Formula  Symmetry  System  Theory  Result
orthorhombic CoCu  Cmmm  under 10 GPa  PBEsol  largest Cu–ligand distance in the first coordination shell 2.849 Å; relative change in volume ΔV/V0 -4.431 %
orthorhombic ordered CuAl0.5Ga0.5O2  Imm2  ε_biax = +0.5% in the (001) plane  r2SCAN  largest Cu–ligand distance in the first coordination shell 1.873 Å; strain perpendicular to the (001) plane -0.325 %
Ba2LaCu3O7  Pmmm  -  PBEsol  largest Cu–ligand distance in the first coordination shell 2.146 Å
Ag2Cu3AuSn2  Pm  -0.5% biaxial strain in the (001) plane  LDA  largest Cu–ligand distance in the first coordination shell 2.996 Å; strain perpendicular to the (001) plane 0.705 %
monoclinic Na2Cu4S3  C2/m  ε_biax = -2.4% in the (010) plane  r2SCAN  largest Cu–ligand distance in the first coordination shell 2.806 Å; strain perpendicular to the (010) plane 1.437 %
monoclinic Ir2PtCuAl4  Pm  -2% uniaxial strain parallel to [100]  PBE  largest Cu–ligand distance in the first coordination shell 2.896 Å; avg. transverse strain εT 0.739 %
monoclinic CuP2  P2_1/c  +1.6% uniaxial strain parallel to [010]  PBEsol  largest Cu–ligand distance in the first coordination shell 2.437 Å
orthorhombic Re2FeCu  Pmm2  -2.4% uniaxial strain parallel to [001]  PBE  largest Cu–ligand distance in the first coordination shell 2.704 Å; avg. transverse strain εT 0.766 %